| Crystal | Space group | Method | Thermal pressure at 300 K (a) [MPa/K] | Thermal pressure at 300 K (b) [MPa/K] | Thermal pressure at 300 K (c) [MPa/K] |
|---|---|---|---|---|---|
| trigonal Sr10(PO4)6S | #147 | r2SCAN | 2.5 | 2.5 | 2.9 |
| hexagonal Sc2AsTe | #194 | r2SCAN | 2.6 | 2.6 | 2.6 |
| Cu2ScO4 | I41/a | r2SCAN | 4.1 | 4.1 | 4.6 |
| rhombohedral Y6MoO12 | #148 | r2SCAN | 4.1 | 4.1 | 3.7 |
| 3R-WS2 | R3m | r2SCAN+rVV10 | 1.8 | 1.8 | 0.55 |
| hexagonal WRu3 | #187 | r2SCAN | 6.4 | 6.4 | 7.3 |
| tetragonal perovskite PTO | - | r2SCAN | 2.9 | 2.9 | 1.2 |
| hcp cobalt | #194 | r2SCAN | 9.6 | 9.6 | 11.4 |
| tetragonal RhIn3 | #136 | r2SCAN | 2.8 | 2.8 | 2.1 |
| hexagonal palladium silicide | #189 | r2SCAN | 8.3 | 8.3 | 6.8 |
| orthorhombic copper germanide | - | r2SCAN | 7.8 | 8.0 | 8.0 |
| Co2Al5 | P63/mmc | r2SCAN | 3.6 | 3.6 | 4.4 |
| tetragonal Ba2S3 | #109 | r2SCAN+rVV10 | 2.3 | 2.3 | 2.3 |
| tetragonal Ce2RhIn8 | #123 | r2SCAN | 2.8 | 2.8 | 2.8 |
| orthorhombic strontium selenogallate | #66 | r2SCAN+rVV10 | 1.3 | 1.4 | 1.4 |
| orthorhombic RuIr3O8 | #71 | r2SCAN | 3.0 | 3.2 | 2.8 |